Crystal  Space group  System  Functional  Result
InGaAs2  P3m1  -  GGA-PBE  lattice parameter a 4.210 Å; c-axis length 6.954 Å
FeTi2S4  C2/m  -  SevenNet-0 (machine-learned potential)  volume 16 Å³/atom
Cu3Au-type HfRh$_{3}$  -  Sc at the Hf position, 1 in 8  revTPSS  mean density of states in a window of roughly ±0.4 eV centred on E$_{F}$ 0.863 states/eV per atom
PbSnSSe  R3m  (11-20) surface, 4.3 Å film  PET-OMat-S (machine-learned potential)  surface energy 0.1 J/m^2